We ran DFT-r2SCAN on MgCuAl (space group Imma) and found that its Bader partial charge averaged over Mg sites is 1.57 e, its Bader partial charge averaged over Cu sites is -1.68 e and its Bader partial charge averaged over Al sites is 0.11 e.
We ran r²SCAN+rVV10 on C16H13F6N5O (space group P1) and found that its Bader volume averaged over C sites is 7.7 Å³, its Bader volume averaged over H sites is 5.7 Å³, its Bader volume averaged over O sites is 17.2 Å³, its Bader volume averaged over N sites is 13.3 Å³ and its Bader volume averaged over F sites is 15.6 Å³.
We ran DFT-r2SCAN on Na2HfSeS2 (space group C2/m) and found that its E_hull is 5 meV per atom, its cohesion energy is 4.48 eV per atom, its ρ_calc is 4.65 g/cm^3 and its E_form (SOC) is -1.652 eV per atom.
When CoLaAsN (space group P4/nmm, No. 129) is calculated with DFT-r2SCAN, the average interband ε₂ between 800 and 2500 nm is 4.3.
We ran DFT-r2SCAN on Au5Pd6Te (space group Immm, No. 71) and found that its Bader volume averaged over Pd sites is 15.4 Å³, its Bader volume averaged over Au sites is 18.0 Å³ and its Bader volume averaged over Te sites is 17.5 Å³.
When AuCuTeSe3 (space group P2_1/m, No. 11) is calculated with DFT-r2SCAN, the σ_abs/V for a small spherical nanoparticle in water at λ = 400–700 nm is 16 μm²/μm³ and the σ_abs/V for a small spherical nanoparticle in water at λ = 700–1350 nm is 3.3 μm²/μm³.
We ran DFT-r2SCAN on InY6P2S3 (space group C2/m, No. 12) and found that its bulk resistivity times mean free path along the axis where the product is largest is 34.6 ×10⁻¹⁶ Ω m².
We ran DFT-r2SCAN on Ga2Ru3Mg3B (space group P-62m, No. 189) and found that its density of states at the Fermi level is 0.47 per eV per atom.
We ran DFT-r2SCAN on NaCd4As3 (space group R-3m) and found that its interband ε2 at 3 eV is 17 and its interband ε2 at 5 eV is 8.3.
When VSi2O6 (space group Pbca) is calculated with r²SCAN+U, the EFG tensor eigenvalue Vzz for V is 9.66 ×10²¹ V/m², the asymmetry parameter η of the V EFG tensor is 0.38, the V quadrupolar coupling magnitude is 12.1 MHz and the maximum vanadium nuclear quadrupole resonance (NQR) frequency is 2.56 MHz.
When LuNaO2 (space group R-3m, No. 166) is calculated with DFT-r2SCAN, the electron effective mass mn* (density of states) is 0.39 m0, the 300 K effective density of conduction-band states NC is 6.2e+18 cm^-3, the energy separation to the next conduction band is 2.44 eV, the effective mass (holes) is 2.0 m0, the effective hole mass for density of states calculations is 4.2 m0 and the NV (300 K) is 2.2e+20 cm^-3.
We ran r²SCAN+rVV10 on BiEuCs (space group P4/nmm, No. 129) and found that its Bader partial charge averaged over Cs sites is 0.68 e, its Bader partial charge averaged over Eu sites is 1.19 e and its Bader partial charge averaged over Bi sites is -1.86 e.